Compound  Symmetry  System  Functional  Result
LaAg2Al2  I4/mmm  +3% uniaxial strain along [110]  HSE06 hybrid DFT  density of states within about 0.2 eV of the Fermi level 0.437 states/eV per atom; energy relative to the unstrained cell 4.573 meV/atom; uniaxial stress, positive in tension 2.119 GPa
ordered Mg0.125Zn0.875S0.75Se0.25  No. 156  lattice fixed to that of CdZn7S6Se2  GGA-PBEsol  theoretical smallest direct gap 1.482 eV